SrMnO4 (P21/c) was studied in r²SCAN+U, where its shear modulus G equals 28.0 GPa, its elastic modulus equals 72.7 GPa, its Poisson's coefficient ν equals 0.30, its ρ equals 4.02 g/cm³, its bulk modulus B equals 59.6 GPa and its universal anisotropy equals 0.96. Ti4NbN5 (C2/m) was studied in r2SCAN, where its ε2 at 0.5 eV excluding the intraband (Drude) term equals 107, its ε2 at 0.75 eV excluding the intraband (Drude) term equals 35, its ε2 at 1 eV excluding the intraband (Drude) term equals 15, its ε2 at 1.25 eV excluding the intraband (Drude) term equals 9.0, its ε2 at 1.5 eV excluding the intraband (Drude) term equals 6.1 and its ε2 at 2 eV excluding the intraband (Drude) term equals 2.8. CsAgMnTe2 (Cmme) was studied in r²SCAN+rVV10, where its electron density-of-states effective mass equals 0.56 m0, its conduction-band effective DOS at 300 K equals 1.1e+19 per cm³, its gap to the next-higher conduction band in the same spin channel equals 0.18 eV, its hole eff. mass equals 1.6 m0, its density-of-states mass md* for holes equals 2.7 m0 and its effective valence band density of states (300 K) equals 1.1e+20 per cm³. ScNi4Ir (F-43m) was studied in r2SCAN, where its average volume per atom equals 12 Å³/atom. Within r²SCAN shifted to the HSE06 gap, Na3Sc2InO6 (C2/m) is found to have a photon energy hν at the 1 per micron onset of direct absorption of 5.38 eV, a calculated offset of the absorption onset above the band gap of 0.15 eV, a photon energy hν at the 10 per micron onset of direct absorption of 5.80 eV, a linear absorption coefficient (direct transitions, 589 nm) of 0.00 per μm and an ideal solar cell efficiency for a 0.5 μm thick absorber with direct absorption only of 0.0 %. Within r2SCAN, Zn2InAl2 (I4/mmm) is found to have an optical dielectric constant (real part, 633 nm) of -23 and an Im(ε) at 633 nm of 36. Within r2SCAN, Ir5Zn2GaB2 (P4/mbm) is found to have a R at λ = 450 nm of 43 %, a R at λ = 550 nm of 44 %, a R at λ = 633 nm of 48 % and a R at λ = 650 nm of 49 %. Within r²SCAN+rVV10, FrY5Te8 (C2/m) is found to have an average volume per atom of 37 Å³/atom. La6As5Te (C2/m) was studied in r²SCAN+rVV10, where its optical dielectric constant (real part, 633 nm) equals 9.8 and its Im(ε) at 633 nm equals 8.2. Within r2SCAN, NaGaP (C2/m) is found to have an average QTAIM atomic volume of Na of 10.3 Å³, an average QTAIM atomic volume of Ga of 18.2 Å³ and an average QTAIM atomic volume of P of 35.5 Å³. Within r²SCAN+U, Li4Nb3V3Sb2O16 (Cm) is found to have a net spin moment of 0.1 μ_B/atom. V2MoAu (P4/nmm) was studied in r²SCAN+SOC, where its magnetocrystalline anisotropy K equals 0.14 MJ/m³ and its magnetocrystalline anisotropy energy equals 0.053 meV per magnetic atom. Within r²SCAN+U, CsEu(BH4)3 (P2_12_12) is found to have a Curie–Weiss temperature of -0.39 K. SnIr2Te6 (C2/m) was studied in r²SCAN+rVV10, where its E_f equals -0.2 eV/atom. Sr2Ag2Sn (P4/mbm) was studied in r2SCAN, where its maximum ρλ over the transport axes equals 36.0 ×10⁻¹⁶ Ω m². Within r2SCAN, CeCd3 (Fm-3m) is found to have an unscreened Drude plasma frequency ħω_p of 4.50 eV, a first (lowest) plasmon energy of 9.71 eV, a Q_LSP (−ε′/ε″) at 633 nm of 0.17, a solar energy absorption of an opaque layer of 43 %, a visible light transmittance of a 10 nm film of 27 % and a mean interband ε″ (800–2500 nm) of 26.